Simulation summary

Q: What does vdW-DF-C09 give for rutile HfO2 (001) (No. 136) (19.4 Å thick layer)?
A: The valence band maximum below the vacuum level is 5.5 eV.

Task: estimate the r2SCAN result for the neutral aluminum vacancy in purple plague (AuAl2) (No. 225) (Au-rich limit, 24-atom supercell).
Answer: E_form 1.1 eV

Q: What does PBE+D3(BJ) give for a sheet of TaNbS2Se2 (Cm) (2 layers)?
A: The energy of cleavage is 0.6 J m⁻².

Task: estimate the MACE-MPA-0 (machine-learned potential) result for CeHfN2 (110) (No. 123) (4.8 Å thick layer).
Answer: surface energy σ 0.7 J m⁻²